Simulation summary

According to HSE06 on r2SCAN geometries, an O atom (of a hydroxyl; neighbours Ga at 1.89 Å (which has 4 O), Ga at 1.92 Å (4 O); H at 0.982 Å; 0.98 Å from the defect) at interstitial H (charge +1; as a hydroxyl; nearest metals Ga at 2.4 Å, Ga at 2.5 Å, Ga at 2.6 Å, Zn at 2.9 Å and Zn at 3.1 Å) in a-GaZnO (Ga:Zn = 1:1) (remark: such values missed their lab check; a learned potential made the glass; includes a lasting rearrangement of the glass) has a C_Q(¹⁷O) of 7.35 MHz and an electric-field-gradient (EFG) asymmetry η of 0.67.
According to r²SCAN, an O atom (bonded to 1 In and 3 Ga; to 1 In and 2 Ga without the defect; 3.44 Å from the defect) at an O vacancy (charge 0; the missing O was bonded to 2 Ga; nearest metals Ga at 1.7 Å, Ga at 1.7 Å, Zn at 2.7 Å, Ga at 2.9 Å and Zn at 3.1 Å) in amorphous mixed oxide of indium, gallium and zinc in the atomic proportions 1:4:1 (remark: not checked against measurements; a learned potential made the glass; with the core hole its sign may differ) has an O 1s BE shift (initial state only) vs. mean O BE of the defect-free film of 0.01 eV and an initial-state O 1s core-level shift (CLS) from the same atom's binding energy in the pristine structure of -0.05 eV.
At the rev-vdW-DF2 level, the reaction Ru(dmpd)2* → Ru(dmpd)* + dmpd* on Ru(0001) (dmpd: 2,4-dimethylpentadienyl) (remark: this method missed its lab check; the path may rise further; only an estimate, as no saddle converged) shows a reaction barrier measured from the adsorbed reactant of 0.30 eV and a transition-state energy relative to the gas-phase reactant of -1.15 eV.
At the RPBE on rescaled r2SCAN geometries level, N_i diffusion in Re (P6_3/mmc, hexagonal) (remark: the same calculation in r2SCAN missed its lab check on diffusivities) shows a 3D migration energy barrier E_m without zero-point correction of 1.82 eV and a 3D diffusion barrier with r2SCAN zero-point correction of 1.80 eV.
According to rev-vdW-DF2, IrCp(CO)2 adsorbed on Ir(111) precovered with 7.4 O per nm² (1.61 nm² cell) has a minimum Ir-Ir bond length between adsorbate and surface of 2.62 angstrom, a shortest C-Ir distance (adsorbate C, surface Ir) of 1.96 angstrom, a r_max(Ir–C), adsorbate-internal bonds of 2.29 angstrom, a d_max(C-C) within the adsorbate of 1.44 angstrom and an internal C-O bond length of the adsorbate of 1.18 angstrom.
According to DD-r2SCAN, Be incorporated on the Ga sublattice next to F incorporated on the O sublattice in beta-Ga2O3 (C2/m, monoclinic) (most stable geometry for each charge state) (remark: the supercell may bias an open shell's anisotropy; not checked against measurements) has a min eig(P_ij), elastic dipole tensor, q = +1, E_F − E_VBM = 0 (positive for expansion) of -8.0 eV, a middle principal elastic dipole moment at charge +1, Fermi level at VBM (sign convention: positive expands the crystal) of -5.8 eV and a largest principal value of the elastic dipole tensor in charge state +1 with the Fermi level at the VBM (positive for lattice expansion) of -3.2 eV.
At the all-electron r2SCAN ΔSCF on r2SCAN+rVV10 geometries level, an N atom (bonded to N; one of 2 alike) of gaseous nitrogen (N2) (isolated-molecule calculation) shows a N 1s BE shift from N with 3 bonded H neighbors in NH3 vapor of 4.34 eV.
According to r2SCAN on r2SCAN+rVV10 geometries, a Cl atom (bonded to 3 W of the surface) of reacted SiCl2 (split into ClSi (on W) and Cl (on W)) on pristine tungsten (110) substrate (surface coverage 0.88 nm⁻²) (remark: other products may be lower) has a Bader charge on Cl in the ground state of -0.61 e, a Bader atomic charge q(Cl) in the core-hole final state, hole charge counted of -0.12 e and an adsorbate's uptake of Bader electrons in response to core ionisation (overstates the charge transfer) of 0.56.
According to r²SCAN, an O atom (bonded to 1 Ga and 2 Zn; 3.52 Å from the defect) at interstitial H (charge -1; as a hydroxyl; nearest metals Ga at 2.4 Å, Zn at 2.7 Å, Ga at 2.8 Å, Ga at 3.0 Å and Ga at 3.0 Å) in a-GaZnO (Ga:Zn = 2:1) (remark: not checked against measurements; a learned potential made the glass; metals trap two of the electrons; without the cell's charged background, about 0.2 eV higher per unit of positive charge; with the core hole its sign may differ) has an O 1s BE shift (initial state only) vs. mean O BE of the defect-free film of -0.43 eV and an initial-state O 1s core-level shift (CLS) from the same atom's binding energy in the pristine structure of -0.04 eV.
According to r²SCAN, Ge incorporated on the Zr sublattice next to Nb incorporated on the Zr sublattice in m-ZrO2 (in the q = +1 charge state) (remark: such values missed their lab check) has a ΔE_B(O 1s) w.r.t. perfect bulk (initial-state approx., 1 atom, 1.0 Å from defect center) of 0.63 eV, a ΔE_B(O 1s) w.r.t. perfect bulk (initial-state approx., 1 atom, 1.7 Å from defect center) of 0.09 eV, a ΔE_B(O 1s) w.r.t. perfect bulk (initial-state approx., 1 atom, 2.3 Å from defect center) of 0.38 eV, a ΔE_B(O 1s) w.r.t. perfect bulk (initial-state approx., 1 atom, 2.5 Å from defect center) of 0.71 eV, a ΔE_B(O 1s) w.r.t. perfect bulk (initial-state approx., 1 atom, 2.6 Å from defect center) of 0.27 eV and a ΔE_B(O 1s) w.r.t. perfect bulk (initial-state approx., 1 atom, 2.9 Å from defect center) of 0.07 eV.
At the r2SCAN+rVV10 level, planar-constrained hexagonal h-Al0.75Sc0.25N with 2.08% of the cations replaced by Zn and 2.08% by Zr (zero external stress, random alloy modelled by one Al34Sc12ZrZnN48 SQS) (remark: not checked against measurements) shows an a lattice parameter of 3.404 angstrom and a c-axis length of 4.285 angstrom.
According to LAK on r2SCAN geometries, an O atom (bonded to 3 In and 2 Zn; to 2 In and 1 Zn without the defect; 3.65 Å from the defect) at interstitial H (charge -1; as a hydroxyl; nearest metals In at 2.6 Å, In at 2.7 Å, In at 3.2 Å, In at 3.2 Å and In at 3.4 Å) in a-InZnO (In:Zn = 1:1) (remark: such values missed their lab check; a learned potential made the glass; it may ionize in a larger cell; metals trap two of the electrons, and in HSE06 such forms are almost never as stable as charge +1) has a C_Q(¹⁷O) of 2.48 MHz.
According to rev-vdW-DF2, the transition state for diffusion of O into the Al/Ru-terminated RuAl(110) surface (the most weakly bound atom of an adsorbed layer of 10.5 O atoms/nm² (8 per cell), with the others left on the surface, between its most stable site on the surface and that up to 2.15 Å deep) (remark: the saddle leads to a state with another adatom moved) has a signed vertical distance of O above the clean slab's top atoms of 0.18 angstrom, a shortest d(O–Al) of 1.84 angstrom, a shortest d(O–Ru) of 1.97 angstrom, a r(O···O) to the closest other O in the layer of 2.62 angstrom and a net charge on oxygen (Bader partitioning) of -1.15 e.
At the optB88-vdW on rev-vdW-DF2 geometries level, an ordered monolayer of the thiol C6H6S (R-SH → RS* + H*, R = phenyl, H* on a surface anion) on clean (101) facet of anatase-phase TiO2 (5.17 × 10¹⁴ molecules/cm², 2 per cell) (remark: this kind of calculation missed its lab check; such changes were mostly too negative; not every molecule is bonded to the surface; protons moved, so the layer isn't quite the equation's product) shows a WF shift vs. uncoated substrate (flat-band vacuum-level step) of -1.35 eV.
At the HSE06 on r2SCAN geometries level, an O atom (bonded to 1 In and 3 Zn at 1.95 to 2.13 Å) in a-InZnO (In:Zn = 1:5) (no defects, quench #3) (remark: such values missed their lab check; a learned potential made the glass; the sign means little, as η is near 1) shows a C_Q(¹⁷O) of -3.16 MHz.
At the harmonic transition-state theory on RPBE//rev-vdW-DF2 level, the reaction SiH3CH3* → CH3* + SiH3* on Si-terminated MnP-type RhSi(011) (axes b < a < c) precovered with 4.4 CH2CHCH2 per nm² (A = 1.58 nm²) (remark: the layer rearranges into a higher form than its reference, and a lower one may exist; the barrier may be too high, as the path starts above the reactants' lowest state) shows a log10 of the reverse rate coefficient in s⁻¹ per surface site at 300 °C, for unit coverages of the reacting species of -31.6.